With HSE06-D3(BJ)//r²SCAN+rVV10, we obtain for the reaction O-H* + HfCp(NMe2)3 → O-Hf(C5H5)(NMe2)2* + HNMe2 (HfCp(NMe2)3 = (cyclopentadienyl)tris(dimethylamido)hafnium) at a full inhibitor layer of butylphosphonic acid (bound by BuPO3H2 + OH* → PC4H10O3* + H2O; 3.4 per nm²), less one molecule per cell, on amorphous SiO₂ with 4.1×10¹⁴ OH/cm² (simulation cell cross-section 1.45 nm²) (remark: not checked against measurements; a spectator ligand has slipped on or left its metal; one patch of a glass that a learned potential made; the slab has a lower form) a saddle-point energy relative to the isolated reactants of 0.13 eV, an activation barrier from the adsorbed state of 1.23 eV, a shift of the transition-state energy by the inhibitor, inhibited less uninhibited surface, each at its best site of 1.80 eV, a ΔE, separated reactants → adsorbed products of -0.20 eV and an E(separated products) − E(separated reactants) of -0.37 eV.